DFT results

crystal & symmetry & system & measured & theory & remark & result \\
\hline
Ta$_5$Ge$_3$ & #140 & - & - & r2SCAN meta-GGA & - & net spin moment 0.00 Bohr magnetons per atom \\
Ba$_4$Ge$_2$O & #11 & - & - & r²SCAN+rVV10 & - & theoretical density 4.98 g/cm³; E$_{hull}$ (compound itself excluded from the hull) 120 meV atom⁻¹; cohesion energy 4.05 eV per atom; density of states at the Fermi energy 0.17 per eV per atom \\
IrZn$_{15}$ & #187 & C interstitial & - & r2SCAN meta-GGA & - & ΔV on adding one C atom 12.9 Å³; change in total cell magnetisation on addition of one carbon atom 0.00 μ_B \\
(11$\bar{2}$2) BaPd$_3$Ga$_2$ surface & #191 & - & - & r2SCAN meta-GGA & - & γ$_{surf}$ 1.08 J m-2 \\
Mg5Ta3N8 & R-3m & - & - & DFT (PBEsol) & - & enthalpy of formation -1.20 eV per atom \\
wurtzite InP & P63mc & (10-10) surface & InP (F-43m): ionisation energy = 5.7 eV (photoemission threshold) & r²SCAN+rVV10 & - & VBM depth below vacuum 5.36 eV \\
ferroelectric SrBi$_2$Nb$_2$O$_9$ & - & - & - & r2SCAN meta-GGA & - & enthalpy of formation -2.50 eV per atom \\
BaCdAsF & #129 & - & - & r2SCAN meta-GGA & - & V/N 23.4 Å³ per atom \\
TiFe$_2$Co$_5$ & #55 & - & - & r2SCAN meta-GGA & - & max. atomic moment 2.98 μ_B; J$_s$ 1.61 T; magnitude of the spin polarisation P at the Fermi energy 37 %; ferromagnetic stabilization energy relative to the lowest competing magnetic order 143 meV per magnetic atom \\
RePt$_8$ & #139 & - & - & r2SCAN meta-GGA & - & bulk modulus 284 GPa \\
Te & #139 & - & Te (amorphous): formation enthalpy = 2.7 kcal/mol (298 K, relative to crystalline Te) & r²SCAN+D4 & - & enthalpy of formation 0.18 eV per atom \\
SrPdSi & P63/mmc & (11-24) surface & - & r2SCAN meta-GGA & - & vacuum work function 3.32 eV \\
Ga$_2$Al$_4$O$_9$ & #165 & Mg interstitial & - & r²SCAN, against HSE06's band edges & - & donor level below the CBM 1.41 eV; deepest defect level measured from the nearest band edge 1.41 eV \\
Cu$_4$In & #74 & - & - & r2SCAN meta-GGA & - & V/N 13.4 Å³ per atom \\
AlTi$_3$N$_4$ & #221 & - & - & r2SCAN meta-GGA & metallic, and in good metals electrons carry most of the heat & Wiedemann–Franz electronic thermal conductivity at 300 K 33.00 W/m·K; average sound velocity v$_m$ 6.95 km s⁻¹; highest acoustic velocity v$_{max}$ over all propagation directions 10.49 km s⁻¹; minimum sound velocity over all directions 6.25 km s⁻¹; longitudinal acoustic impedance of the polycrystalline aggregate 53.0 MRayl; amorphous limit of the lattice thermal conductivity at 300 K from the Cahill model 1.74 W/m·K \\
CaV$_4$O$_8$ & #8 & - & - & r²SCAN+U & - & calculated E$_g$^dir 0.45 eV \\